DFT results

- ZnSiO3 (C2/m, no. 12): DFT-PBE lattice constant a 12.29 Å, lattice constant b 2.851 Å, lattice constant c 5.816 Å, density 4.792 g/cm³, mean distance to the nearest neighbour 1.775 Å, β of the conventional cell 105.8 °; vs measured: ZnSiO3 (amorphous): density 3.86 g/cm³ (glass)
- ordered Ge2.5Si0.5N4 (F-43m, no. 216): DFT-PBEsol lattice constant a 8.151 Å
- Ba2HfO4 (I4/mmm), (001) surface, 20.4 Å film: HSE06@PBE calculated smallest direct gap 4.227 eV
- CaCd3Si (P4/nmm, no. 129): DFT-PBE density of states within about 0.4 eV of the Fermi level 0.374 states/eV per atom